Calculated properties

Q: What does ωB97M-V//ωB97X-D3(BJ) give for the pre-reaction complex of the gas-phase ligand exchange InF3 + BBr3 → InBrF2 + BBr2F (singlet) (remark: not checked against measurements)?
A: The relative enthalpy at 298 K (vs. separated reactants) is -45.8 kJ mol⁻¹.

Q: What does ωB97X-D3(BJ) give for gaseous Mn(SiH3)(CO)5⁺ (doublet, cation of: pentacarbonyl(silyl)manganese)?
A: The maximum C-Mn-Si angle is 174 deg.

Task: estimate the harmonic transition-state theory on RPBE//rev-vdW-DF2 result for the reaction Ru(cod)(CO)3* → Ru(CO)3* + cod* on Ru(0001) (cod: 1,5-cyclooctadiene) (remark: a ligand is bound by another atom than usual).
Answer: base-10 logarithm of the per-site reverse rate constant in s⁻¹ at 300 °C and unit coverages -6.0

Task: estimate the DFT-LDA result for single-layer NbOF2 with the NbOI2-type structure (relaxed from a polar start) (remark: not checked against measurements; rough, as the gap is nearly or fully closed; it has no polar well; another form is lower than the polar one).
Answer: E_VBM − E_vac (top side) -6.245 eV and E_CBM − E_vac (top side) -6.150 eV

Q: What does HSE06 (partly with r²SCAN force constants) + T-matrix and Boltzmann transport give for an interstitial N atom in 4H-silicon carbide (4H polytype, charge -1, no free-carrier scattering, averaged over directions) (remark: the same calculation in r2SCAN missed its lab check on dopants that give free carriers; the defect's scattering is probably a little low; from a small supercell, whose images affect the defect strongly)?
A: The defect density required to reduce the lattice thermal conductivity by 10% at room temperature is 2.3e+18 cm⁻³ and the defect density required to reduce the lattice thermal conductivity by 50% at room temperature is 4.8e+19 cm⁻³.

Task: estimate the r²SCAN+rVV10 result for an N atom (in CH3N; bonded to C, and to 3 W of the surface) of the adsorbed product of the step NMe2* → NMe* + CH3* (earlier: NMe2 is adsorbed alone) on bare W(110) (coverage 0.88 per nm²) (remark: the product may have lower forms).
Answer: bond distance R(N–C) 1.47 Å, closest N–W contact distance to the surface 2.09 Å, maximum N–W bond distance to the substrate 2.11 Å and vertical distance above the highest heavy atom of the adsorbate-free surface 1.3 Å

Task: estimate the r²SCAN on HSE06 geometries result for Mg on the B site adjacent to C on the N site in h-boron nitride (at the measured lattice, charge +1, spin 1/2, about Cs symmetry, nucleus: N with 3 B at 1.44 to 1.45 Å, 2.45 Å from the atom with the most spin, mean of 2 alike, the higher in isotropic coupling's size of 2 such).
Answer: ¹⁴N quadrupole coupling constant e²qQ/h 0.23 MHz and Voronoi spin population of the atom 0.036 electrons

Q: What does G0W0@ωB97X-D3(BJ)//ωB97X-D3(BJ) give for gaseous RhOF2 (name: difluorooxorhodium) (remark: not checked against measurements)?
A: The binding energy of the occupied level numbered 1 from the HOMO, degenerate sets counted once is 11.5 eV, the binding energy of the occupied level numbered 2 from the HOMO, degenerate sets counted once is 11.6 eV, the binding energy of the occupied level numbered 3 from the HOMO, degenerate sets counted once is 11.8 eV, the binding energy of the occupied level numbered 4 from the HOMO, degenerate sets counted once is 12.0 eV, the binding energy of the occupied level numbered 5 from the HOMO, degenerate sets counted once is 14.4 eV and the binding energy of the occupied level numbered 6 from the HOMO, degenerate sets counted once is 14.8 eV.